Simulation summary

According to PBEsol, Cl diffusion along the Σ7 (111) twist grain boundary in fcc Cu (remark: the same calculation in r2SCAN missed its lab check) has a total activation energy for diffusion along [32̄1̄] of 1.50 eV, a total activation energy for diffusion along [145̄] of 1.50 eV, an activation energy in the easiest direction minus the bulk value of -0.10 eV and an activation energy of the triple product sδD_gb minus that of bulk diffusion (easiest direction) of -0.66 eV.
According to RPBE, tantalum impurity diffusion along the Σ7 [1̄11](321) STGB of FCC rhodium (remark: the same calculation in r2SCAN missed its lab check) has a total activation energy for diffusion along [1̄11] of 1.77 eV, a total activation energy for diffusion along [14̄5] of 1.88 eV, an activation energy in the easiest direction minus the bulk value of -1.69 eV and an activation energy of the triple product sδD_gb minus that of bulk diffusion (easiest direction) of -1.74 eV.
At the RPBE level, Ti diffusion along the coincidence interface of Cu(111) with bcc Ta(110) (commensurate 14:10 supercell, rotated 10.2°, with Ta strained 3.1%/-2.7%) (remark: the same calculation in r2SCAN missed its lab check; an idealized interface) shows a total activation energy for diffusion along [1̄01] of 1.43 eV, a total activation energy for diffusion along [12̄1] of 1.43 eV, an activation energy in the easiest direction minus the bulk value of -0.19 eV and an activation energy of the triple product sδD_gb minus that of bulk diffusion (easiest direction) of -0.50 eV.
According to PBEsol, boron impurity diffusion along the Σ7 [1̄11](321) STGB of FCC iridium (remark: the same calculation in r2SCAN missed its lab check) has a total activation energy for diffusion along [1̄11] of 1.14 eV, a total activation energy for diffusion along [14̄5] of 2.07 eV, an activation energy in the easiest direction minus the bulk value of -1.36 eV and an activation energy of the triple product sδD_gb minus that of bulk diffusion (easiest direction) of -3.22 eV.